DFT results

* In0.5Al0.125Ga0.375As0.6875P0.3125/In0.875Ga0.125P on In0.375Ga0.625As(001): HSE06 with spin–orbit coupling conduction band offset ΔEc (positive if lower in In0.5Al0.125Ga0.375As0.6875P0.3125) 0.0278 eV, valence band offset ΔEv (positive if lower in In0.875Ga0.125P) 0.285 eV, calculated energy gap of In0.5Al0.125Ga0.375As0.6875P0.3125 1.14 eV, calculated energy gap of In0.875Ga0.125P 1.45 eV
* InxGa1−xAs (x = 0.25)/In0.125Ga0.875As0.75Sb0.25 interface (substrate: GaAs(001)): HSE06 with spin–orbit coupling conduction band offset ΔEc (positive if lower in In0.25Ga0.75As) 0.163 eV, valence band offset ΔEv (positive if lower in In0.125Ga0.875As0.75Sb0.25) -0.359 eV, calculated energy gap of In0.25Ga0.75As 0.950 eV, calculated energy gap of In0.125Ga0.875As0.75Sb0.25 0.754 eV